Simulation summary

When an In atom (bonded to 5 O; 3.74 Å from the defect) at an O vacancy holding one H (charge -1; as H on metal; the missing O was bonded to 2 In and 1 Ga; nearest metals Ga at 1.9 Å, In at 2.0 Å, In at 3.1 Å, Zn at 3.1 Å and In at 3.8 Å) in low-density a-InGaZnO₄ (ρ = 4.75 g/cm³) is calculated with r²SCAN (remark: not checked against measurements; a learned potential made the glass; it may ionize in a larger cell; metals trap two of the electrons, and in HSE06 such forms are almost never as stable as charge +1; without the cell's charged background, about 0.2 eV higher per unit of positive charge; with the core hole its sign may differ), the initial-state chemical shift of the In 1s binding energy from its mean in the defect-free film is 0.02 eV and the initial-state In 1s core-level binding energy shift relative to the same atom in the defect-free structure is 0.18 eV.